Task: estimate the HSE06+D3(BJ) result for SnTeHBr (space group R3m).
Answer: density of states within about 0.2 eV of the Fermi level 0.270 states/eV per atom and mean Fermi velocity 8.795 10⁵ m/s

Task: estimate the PBEsol result for ordered TiIn0.5Ga0.5 (space group P4/mmm).
Answer: density of states within about 0.2 eV of the Fermi level 0.742 states/eV per atom, mean Fermi velocity 3.306 10⁵ m/s, Drude plasma energy (mean over directions) 4.021 eV, Drude plasma energy (in the basal plane) 4.615 eV, Drude plasma energy (along c) 2.431 eV and resistivity times mean free path, ρλ (mean over directions) 12.29 10⁻¹⁶ Ω m²

Q: What does r²SCAN give for intermetallic NbCu3 (space group P4/mmm)?
A: The density of states within about 0.2 eV of the Fermi level is 0.494 states/eV per atom, the mean Fermi velocity is 5.602 10⁵ m/s, the Drude plasma energy (mean over directions) is 6.301 eV, the Drude plasma energy (in the basal plane) is 7.145 eV, the Drude plasma energy (along c) is 4.123 eV and the resistivity times mean free path, ρλ (mean over directions) is 8.644 10⁻¹⁶ Ω m².

Task: estimate the r²SCAN result for Ti5HfSb2 (space group P-4m2) (remark: doubtful: the average over energy may be far from the value at the Fermi level itself, and can even change the other way).
Answer: density of states within about 0.2 eV of the Fermi level 1.529 states/eV per atom